{"compound": "nickel monoaluminide (NiAl)", "space_group": "Pm-3m", "system": "He trapped at a vacancy of Al, He with 7 Al and 7 Ni neighbors, one Ni leaving its site to form the antisite Ni_Al", "method": "r2SCAN", "He LVM energy (lowest of 3 modes, fixed host) [meV]": 59, "ħω_2 of He in the frozen host (ω1 ≤ ω2 ≤ ω3) [meV]": 62, "vibrational quantum hν of He in a rigid host (stiffest of three modes) [meV]": 62}